Calculated properties

Compound & Symmetry & Functional & Energy above hull [meV/atom] & Density [g/cm³] & Formation energy with spin-orbit coupling [eV/atom] \\
\hline
Fr$_{2}$AgAsI$_{6}$ & #225 & r2SCAN+rVV10 & 17 & 5.81 & -0.852 \\